compound; case; functional; remark; result
Ge(110), with one H on each top Ge atom; etch step (*Ge)(*GeH)2Ge(OH) + HF(g) → (*Ge)(*GeH)GeF(OH) + *GeH2 (HF breaking the Ge-Ge chain bond), 1.36 nm² cell; transition-state theory on HSE06-D3(BJ)//r2SCAN+rVV10; r2SCAN+rVV10 missed its lab check on barriers; "log10 of the rate of crossing the barrier in s⁻¹ (from the gas at 1 Torr, per free site, 25 °C) -26.7; log10 of the rate of crossing the barrier in s⁻¹ (from the gas at 1 Torr, per free site, 250 °C) -14.1; log10 of the rate of crossing the barrier in s⁻¹ (from the gas at 1 Torr, per free site, 600 °C) -7.3; log10 of the rate constant of crossing the barrier in s⁻¹ (from the adsorbed state, 25 °C) -25.2; log10 of the rate constant of crossing the barrier in s⁻¹ (from the adsorbed state, 250 °C) -9.2; log10 of the rate constant of crossing the barrier in s⁻¹ (from the adsorbed state, 600 °C) -0.6"
Si(110) surface with each topmost Si atom bonded to one H atom; "etch step (*Si)Si(OH)3 + H2O2(g) → *Si(OH) + Si(OH)4(g) (H2O2 breaking the last Si-Si back bond; once the site has reacted with 2 H2O), lateral cell size: 1.25 nm²"; transition-state theory on r2SCAN+rVV10; "this method missed its lab check on barriers; a lower path may exist"; "log10 of the rate of crossing the barrier in s⁻¹ (from the gas at 1 Torr, per free site, 25 °C) -8.2; log10 of the rate of crossing the barrier in s⁻¹ (from the gas at 1 Torr, per free site, 250 °C) -4.3; log10 of the rate of crossing the barrier in s⁻¹ (from the gas at 1 Torr, per free site, 600 °C) -2.1; log10 of the rate constant of crossing the barrier in s⁻¹ (from the adsorbed state, 25 °C) -5.9; log10 of the rate constant of crossing the barrier in s⁻¹ (from the adsorbed state, 250 °C) 1.6; log10 of the rate constant of crossing the barrier in s⁻¹ (from the adsorbed state, 600 °C) 5.6"
OH-terminated α-cristobalite SiO2(101), 4.9 single SiOH/nm²; "reaction O-Co(C5H5)* + NH3 → O-Co(NH2)* + CpH (co-reactant's ligand exchange; following O-H* + CoCp2 → O-Co(C5H5)* + CpH; the grafted Co is bonded to one O and one OH of the surface), 1.63 nm² simulation cell"; transition-state theory on RPBE//r2SCAN+rVV10; "r2SCAN+rVV10 missed its lab check on barriers; a spin crossing wasn't calculated; its electronic state is in doubt; the reference surface isn't in its lowest form"; "log10 of the rate of crossing the barrier in s⁻¹ (from the gas at 1 Torr, per free site, 300 °C) -7.4; log10 of the rate of crossing the barrier in s⁻¹ (from the gas at 1 Torr, per free site, 400 °C) -6.2"
(110) ZnF2; ligand transfer F* + GeCl4 → Cl* + GeFCl3, which hands Cl to a top Zn atom (originally bonded to 5 F), in-plane supercell area: 1.65 nm2; transition-state theory on r2SCAN+rVV10; "this method missed its lab check on barriers; the products lie above the transition state"; "log10 of the rate of crossing the barrier in s⁻¹ (from the gas at 1 Torr, per free site, 150 °C) 3.7; log10 of the rate of crossing the barrier in s⁻¹ (from the gas at 1 Torr, per free site, 250 °C) 3.1; log10 of the rate of crossing the barrier in s⁻¹ (from the gas at 1 Torr, per free site, 350 °C) 2.8; log10 of the rate constant of crossing the barrier in s⁻¹ (from the adsorbed state, 150 °C) 5.5; log10 of the rate constant of crossing the barrier in s⁻¹ (from the adsorbed state, 250 °C) 6.7; log10 of the rate constant of crossing the barrier in s⁻¹ (from the adsorbed state, 350 °C) 7.6"